## MgO, La_Mg defect, charge state +1, free-carrier scattering neglected
PBEsol (partly with r2SCAN force constants) + T-matrix and Boltzmann transport results
remark: the same calculation in r2SCAN missed its lab check on dopants that give free carriers; the defect's scattering is probably a little low
lattice thermal conductivity at 300 K (1e17 defects/cm³): 54.2 W/(m K)
lattice thermal conductivity at 300 K (1e18 defects/cm³): 53.7 W/(m K)
lattice thermal conductivity at 300 K (1e19 defects/cm³): 50.0 W/(m K)
lattice thermal conductivity at 300 K (1e20 defects/cm³): 34.4 W/(m K)
lattice thermal conductivity at 300 K (1e21 defects/cm³): 13.2 W/(m K)

## cubic C (#227), Cr_C defect, charge state 0, 2 unpaired spins, defect concentration 1e20 cm⁻³
HSE06 (partly with r2SCAN force constants) + T-matrix and Boltzmann transport results
remark: the same calculation in r2SCAN missed its lab check; leaves out scattering by the defect's spin or reorientation; from a small supercell, whose images affect the defect strongly
lattice thermal conductivity at 300 K (with only the defect's mass change): 778 W/(m K)
lattice thermal conductivity at 300 K (with only the defect's force-constant change): 824 W/(m K)

## zinc-blende AlP (F-43m), As on P's site, neutral, 1e20 defects/cm³
HSE06 (partly with r2SCAN force constants) + T-matrix and Boltzmann transport results
remark: the same calculation in r2SCAN missed its lab check
lattice thermal conductivity at 300 K (free paths limited by boundaries to 20 nm): 11.9 W/(m K)
lattice thermal conductivity at 300 K (free paths limited by boundaries to 100 nm): 25.2 W/(m K)
lattice thermal conductivity at 300 K (free paths limited by boundaries to 1000 nm): 43.6 W/(m K)

## bixbyite In2O3 (Ia-3), C on In's site, C2-symmetric In site, charge +1, C relaxed off the site, like an interstitial beside a vacancy, no free-carrier scattering
PBEsol (partly with r2SCAN force constants) + T-matrix and Boltzmann transport results
remark: the same calculation in r2SCAN missed its lab check on dopants that give free carriers; the defect's scattering is probably a little low; rough, as it's largely extrapolated to long waves; rough, as an atom is too loosely held to be harmonic
lattice thermal conductivity at 300 K (1e21 defects/cm³): 4.05 W/(m K)

## β-SiC, Pd_C defect, N_defect = 1e20 cm^-3, charge state +2, free-carrier scattering omitted
PBEsol (partly with r2SCAN force constants) + T-matrix and Boltzmann transport results
remark: the same calculation in r2SCAN missed its lab check on dopants that give free carriers; may not be converged in the phonon mesh; from a small supercell, whose images affect the defect strongly
lattice thermal conductivity at 300 K (with only the defect's mass change): 187 W/(m K)

## GaN, Cu_Ga defect, q = -1, spin 1/2, defects at 1×10²⁶ m⁻³, phonon-electron scattering omitted, mean over crystal directions
PBEsol (partly with r2SCAN force constants) + T-matrix and Boltzmann transport results
remark: the same calculation in r2SCAN missed its lab check on dopants that give free carriers; leaves out scattering by the defect's spin or reorientation; sensitive to a small gap between the defect's levels
lattice thermal conductivity at 300 K (with only the defect's mass change): 221 W/(m K)

## wurtzite BeO (P63mc), H on O's site, charge +1, no free-carrier scattering, averaged over directions
HSE06 (partly with r2SCAN force constants) + T-matrix and Boltzmann transport results
remark: the same calculation in r2SCAN missed its lab check on dopants that give free carriers; the defect's scattering is probably a little low
lattice thermal conductivity at 300 K (1e17 defects/cm³): 382 W/(m K)
lattice thermal conductivity at 300 K (1e18 defects/cm³): 378 W/(m K)
lattice thermal conductivity at 300 K (1e19 defects/cm³): 344 W/(m K)
lattice thermal conductivity at 300 K (1e20 defects/cm³): 204 W/(m K)
lattice thermal conductivity at 300 K (1e21 defects/cm³): 74.9 W/(m K)

## GaAs, Zr_Ga defect, N_defect = 1e20 cm^-3, charge state +1, free-carrier scattering omitted
r2SCAN + T-matrix and Boltzmann transport results
remark: this method missed its lab check on dopants that give free carriers
lattice thermal conductivity at 300 K (with only the defect's mass change): 40.6 W/(m K)

## monoclinic HfO2 (P21/c), Mg on Hf's site, charge -2, no free-carrier scattering, 1e20 defects/cm³, axes a < b < c
HSE06 (partly with r2SCAN force constants) + T-matrix and Boltzmann transport results
remark: the same calculation in r2SCAN missed its lab check on dopants that give free carriers; the defect's scattering is probably a little low; the host's anharmonic force constants fit less well than usual
lattice thermal conductivity at 300 K (along a): 11.2 W/(m K)
lattice thermal conductivity at 300 K (along b): 11.9 W/(m K)
lattice thermal conductivity at 300 K (perpendicular to a and b): 9.71 W/(m K)

## zincblende GeSi, Cr_Ge defect, ordered configuration, charge state 0, spin S = 2/2
HSE06 (partly with r2SCAN force constants) + T-matrix and Boltzmann transport results
remark: the same calculation in r2SCAN missed its lab check; leaves out scattering by the defect's spin or reorientation; from a small supercell, whose images affect the defect strongly; the real, disordered material conducts heat much less well
lattice thermal conductivity at 300 K (1e17 defects/cm³): 132 W/(m K)
lattice thermal conductivity at 300 K (1e18 defects/cm³): 128 W/(m K)
lattice thermal conductivity at 300 K (1e19 defects/cm³): 104 W/(m K)
lattice thermal conductivity at 300 K (1e20 defects/cm³): 53.4 W/(m K)
lattice thermal conductivity at 300 K (1e21 defects/cm³): 19.5 W/(m K)

## rutile SnO2 (P42/mnm), C on O's site, charge +4, C relaxed off the site, like an interstitial beside a vacancy, no free-carrier scattering, 1e20 defects/cm³, averaged over directions
HSE06 (partly with r2SCAN force constants) + T-matrix and Boltzmann transport results
remark: the same calculation in r2SCAN missed its lab check on dopants that give free carriers; the defect's scattering is probably a little low; rough, as a distortion around the defect is nearly unstable
lattice thermal conductivity at 300 K (free paths limited by boundaries to 20 nm): 7.59 W/(m K)
lattice thermal conductivity at 300 K (free paths limited by boundaries to 100 nm): 10.6 W/(m K)
lattice thermal conductivity at 300 K (free paths limited by boundaries to 1000 nm): 14.0 W/(m K)

## diamond cubic Si (Fd-3m), interstitial Cu, charge +1, no free-carrier scattering, 1e20 defects/cm³
HSE06 (partly with r2SCAN force constants) + T-matrix and Boltzmann transport results
remark: the same calculation in r2SCAN missed its lab check on dopants that give free carriers
lattice thermal conductivity at 300 K (free paths limited by boundaries to 20 nm): 14.6 W/(m K)
lattice thermal conductivity at 300 K (free paths limited by boundaries to 100 nm): 29.8 W/(m K)
lattice thermal conductivity at 300 K (free paths limited by boundaries to 1000 nm): 47.2 W/(m K)